First-principles data

- Sb2Sc2SeS3Te2 (space group #8): HSE06+D3(BJ) E_f -1.1 eV per atom
- Ga4AlAs2Sb3 (space group #44): r²SCAN E_f -0.3 eV per atom
- InRuAs (space group #189): SCAN (remark: doubtful: it includes the strain energy of another functional's geometry) E_f 0.2 eV per atom
- Sc3Ti3Ru2Al4 (space group #139): SevenNet-0 (machine-learned potential) E_f -0.5 eV per atom
- Ni6Ge2Si (space group #189): HSE (remark: doubtful: it includes the strain energy of another functional's geometry) E_f -0.4 eV per atom
- Cs3AuI2 (space group I4/mmm): MACE-MPA-0 (machine-learned potential) E_f -1.2 eV per atom
- Cd2SiS4 (space group #121): RPA@r2SCAN E_f -0.9 eV per atom
- ZrMoN (space group #129): optB88-vdW E_f -1.3 eV per atom
- AgSbS (space group #31): HSE E_f 0.0 eV per atom
- Sc2CuIn (space group #123): HSE E_f -0.4 eV per atom
- Lu4S (space group R-3m): LDA (remark: doubtful: it includes the strain energy of another functional's geometry) E_f -0.7 eV per atom
- TiCu2Al (space group #225): LDA E_f -0.3 eV per atom
- HfTi2AlC4 (space group #47): r²SCAN E_f -0.6 eV per atom
- Ir2Si (space group Fm-3m): r²SCAN E_f -0.5 eV per atom
- rock-salt SnSb (space group Fm-3m): HSE E_f 0.0 eV per atom
- SrPt3In2 (space group #191): PET-MAD-S 1.6 (machine-learned potential) E_f -0.7 eV per atom
- BaSr3Mg2P4 (space group #8): GGA-PBEsol E_f -1.0 eV per atom
- TaNbMn (space group #74): HSE (remark: doubtful: it relaxed to a cell whose proportions differ from the given one's by over 8%) E_f 0.3 eV per atom
- Zr2NbIr2 (space group #71): vdW-DF2 E_f -0.7 eV per atom
- MnCuAl (space group P4/nmm): r²SCAN E_f -0.1 eV per atom
- KIrS2 (space group P3m1): GGA-PBEsol E_f -0.7 eV per atom
- HfVO4 (space group #109): OFR2 (remark: doubtful: it includes the strain energy of another functional's geometry) E_f -3.0 eV per atom
- Ti6BP2 (space group #189): r2SCAN+rVV10 E_f -1.1 eV per atom
- Ti2HfRh3 (space group #123): GGA-PBEsol E_f -0.8 eV per atom
- ScYO2 (space group #166): TM E_f -2.9 eV per atom
- MgSb4O8 (space group #2): MACE-MPA-0 (machine-learned potential) E_f -1.6 eV per atom
- CdZn4O2Te3 (space group R3m): SevenNet-l3i5 (machine-learned potential) E_f -0.6 eV per atom
- HfTiSn2 (space group P4/mmm): r²SCAN E_f -0.2 eV per atom
- In2GaTe3 (space group P-3m1): SCAN (remark: doubtful: it includes the strain energy of another functional's geometry) E_f -0.3 eV per atom
- RbKAuP (space group P21/m): r²SCAN E_f -0.6 eV per atom
- Sc2O2S (space group #194): GGA-PBEsol E_f -3.2 eV per atom; vs experiment: formation enthalpy = -1828 kJ/mol (hexagonal, 298 K)
- SrCa2Al (space group P4mm): r²SCAN E_f -0.1 eV per atom